DFT results

Q: What does r²SCAN give for Hf2ZrGeS8 (Cmmm)?
A: The theoretical band gap is 0.00 eV.

Task: estimate the r²SCAN result for Zn4P6N12S (I-43m) (under uniaxial strain of -1.5% in the [111] direction).
Answer: mean electron effective mass 0.90 electron masses

Q: What does r²SCAN give for Ba3V2O8 (R-3m)?
A: The lattice constant a is 5.794 Å, the lattice constant c is 21.34 Å, the density is 5.155 g/cm³, the mean distance to the nearest neighbour is 1.932 Å, the shortest distance from V to its first shell of neighbours is 1.703 Å and the longest distance from V to its first shell of neighbours is 1.720 Å.
As measured, it has a = 5.762, c = 21.29 Å (Sr3(PO4)2 type, single crystal, X-ray diffraction) and a density of 5.14 g/cm³.

Q: What does GGA-PBEsol give for Fe5CoAl2 (Pbam)?
A: The net magnetic moment is 1.55 μB per atom.